DFT results

perovskite KNbO3, (001) film at +1% biaxial strain, space group Amm2, pseudocubic axes a ≤ b | r²SCAN+rVV10 (remark: not checked against measurements) | site-averaged Nb polar displacement δ_a 0.141 angstrom | mean Nb polar displacement ⟨u_b⟩ 0.141 angstrom | avg. Nb polar shift ∥ c 0.000 angstrom